Calculated properties

r²SCAN gives an O atom (bonded to 1 Ga and 2 Zn; 3.41 Å from the defect) at an O vacancy holding one H (charge -1; as H on metal; the missing O was bonded to 2 Ga and 1 Zn; nearest metals Ga at 1.8 Å, Ga at 1.9 Å, Zn at 2.4 Å, Zn at 3.1 Å and Zn at 3.3 Å) in reduced-density amorphous InGaZnO4 (ρ = 5.24 g cm⁻³) (remark: such values missed their lab check; a learned potential made the glass; metals trap two of the electrons, and in HSE06 such forms are almost never as stable as charge +1) a ¹⁷O quadrupolar coupling constant C_Q of 4.61 MHz and a quadrupolar asymmetry parameter ηQ of 0.34.
HSE06-D3(BJ)//r2SCAN+rVV10 gives the reaction butanal → C4H8O* (in which the surface's O-Si bond parts) on a-SiO2 (4.1 OH/nm²) (cell footprint 1.45 nm²) (remark: r2SCAN+rVV10 missed its lab check on barriers; one patch of a glass that a learned potential made; the slab has a lower form) a ΔE‡ (from the adsorbed state) of 2.03 eV and an ETS − E(separated reactants) of 0.79 eV.